DFT results

[HSE06] (100) MgZn2SSe2 surface (space group I-4m2), 9.9 Å thick: surface energy σ = 0.42 J/m²
[HSE06] (110) intermetallic TaV5W4 surface (space group P4/mmm), 8.7 Å thick (remark: doubtful: it includes the strain energy of another functional's geometry): surface energy σ = 3.05 J/m²
[PET-OMat-S (machine-learned potential)] PuBi (space group Fm-3m), (110) surface, 8.9 Å film (remark: not the ground state): surface energy σ = 0.77 J/m²
[PBEsol] (110) intermetallic TaTcIrAl surface (space group F-43m), 6.5 Å thick: surface energy σ = 2.89 J/m²
[PBEsol] SrPtAgGa2 (space group P4/nmm), (100) surface, 4.4 Å film: surface energy σ = 0.96 J/m²
[r²SCAN+SOC] cesium lanthanum telluride CsLaTe2 (space group R3m), (11-20) face, 11.7 Å thick (remark: doubtful: it includes the strain energy of another functional's geometry): surface energy σ = 0.43 J/m²
[r²SCAN+rVV10] titanium lead oxide Ti6Pb2O (space group P-3m1), (10-10) face, 5.1 Å thick: surface energy σ = 1.57 J/m²
[r2SCAN] (001) V3B3C surface (space group Cmcm), 7.4 Å thick: surface energy σ = 3.60 J/m²
[HISS] (110) intermetallic CuInSn surface (space group F-43m), 17.8 Å thick (remark: doubtful: it includes the strain energy of another functional's geometry): surface energy σ = 0.63 J/m²
[r²SCAN+rVV10] (010) In5AsSb4 surface (space group Imm2), 11.4 Å thick (remark: doubtful: it includes the strain energy of another functional's geometry): surface energy σ = 0.58 J/m²
[WC] palladium silver oxide PdAgO2 (space group C2/m), (100) face, 5.7 Å thick (remark: doubtful: it includes the strain energy of another functional's geometry): surface energy σ = 1.12 J/m²
[HISS] (110) intermetallic Fe2PtPd surface (space group P4/mmm), 7.6 Å thick (remark: doubtful: it includes the strain energy of another functional's geometry): surface energy σ = 1.58 J/m²
[r2SCAN] Ti2Ru (space group I4/mmm), (100) surface, 6.1 Å film: surface energy σ = 2.66 J/m²
[HISS+SOC] (010) intermetallic Y2IrNi surface (space group P2_1/m), 6.1 Å thick (remark: doubtful: it includes the strain energy of another functional's geometry): surface energy σ = 1.47 J/m²
[r²SCAN+D3(BJ)-ATM] V5Al (space group Cmmm), (100) surface, 8.6 Å film: surface energy σ = 2.91 J/m²
[PBEsol] NiCuF6 (space group R-3), (11-20) surface, 12.2 Å film: surface energy σ = 0.73 J/m²
[r2SCAN] (100) intermetallic NbAu4 surface (space group I4/m), 9.6 Å thick: surface energy σ = 1.57 J/m²
[PBEsol] (110) intermetallic MgHfZrAg surface (space group P4mm), 6.7 Å thick: surface energy σ = 1.63 J/m²
[PET-OMat-S+D3(BJ) (machine-learned potential)] AgAlS2 (space group R-3m), (10-10) surface, 10.1 Å film: surface energy σ = 1.23 J/m²
[PBEsol] (110) intermetallic Pt4NiAg surface (space group P4/mmm), 5.8 Å thick: surface energy σ = 2.19 J/m²
[TM] zirconium tantalum silicide Zr2TaSi2 (space group P4/mbm), (100) face, 6.8 Å thick (remark: doubtful: it includes the strain energy of another functional's geometry): surface energy σ = 2.97 J/m²
[HSEsol] FeNi5 (space group Cmmm), (010) surface, 15.6 Å film (remark: doubtful: it includes the strain energy of another functional's geometry): surface energy σ = 2.32 J/m²
[r2SCAN] (010) Li2BrI surface (space group Cm), 10.8 Å thick: surface energy σ = 0.17 J/m²
[MACE-MPA-0 (machine-learned potential)] Mg2HfO4 (space group C2/m), (110) surface, 12.6 Å film: surface energy σ = 1.30 J/m²